Computed values

crystal; space group; system; functional; remark; ΔE_f [eV]
Hf6RuIn2; P-62m; neutral Ru-on-Hf antisite (14-fold site), 27-atom cell, from the pure elements; hybrid DFT (HSE06); doubtful: it includes the strain energy of another functional's geometry; 0.28
Mg1 S1 Se1 Zn1; No. 186; neutral antisite magnesium on the zinc sublattice (Mg_Zn), 32-atom cell, μ_i = μ_i(pure element); MS1; doubtful: it includes the strain energy of another functional's geometry; -1.33
Ta2NbW3; Cmmm; neutral Ta-on-Nb antisite, 36-atom cell, from the pure elements; DFT (PBEsol); -; -0.10
AgH2SO5; P-1; neutral Ag vacancy (site 2 of 2), 36-atom cell, from the pure elements; DFT (PBEsol); -; 1.51